| crystal | system | functional | remark | oxygen K-edge XAS onset (0.25 Mb cross-section threshold) [eV] | absorption-weighted mean photon energy ⟨E⟩ at the O K edge from 528 to 548 eV [eV] | O K-edge XAS peak position (only peak) [eV] |
|---|---|---|---|---|---|---|
| a-InGaZnO₄ model prepared by cooling at 3 K/ps | mean spectrum of 8 random O atoms, melt-quench model no. 4, without defects, 1 eV smearing, energy calibration from the experimental ZnO peak position | r²SCAN with a full core hole | such values missed their lab check; a learned potential made the glass | 532.20 | 538.55 | 534.3 |